DFT results

non-crystalline SiO2 with 4.1 surface OH groups per square nanometer, reaction O-H* + MoF6 → O-MoF5* + HF at a full inhibitor layer of (dimethylamino)trimethylsilane (bound by SiMe3(NMe2) + H* → SiC3H9* + C2H7N; 2.8 per nm²), 1.45 nm² surface unit cell, gas-phase pressure of 10 Pa / transition-state theory on r2SCAN+rVV10 (remark: not checked against measurements; one patch of a glass that a learned potential made; the slab has a lower form; with estimated vibrations) / common logarithm of the net per-site reaction rate in s⁻¹ at 250 °C, competition from other reactions ignored: -13.8 / common logarithm of the net per-site reaction rate in s⁻¹ at 400 °C, competition from other reactions ignored: -10.6 / common logarithm of the net per-site reaction rate in s⁻¹ at 550 °C, competition from other reactions ignored: -8.4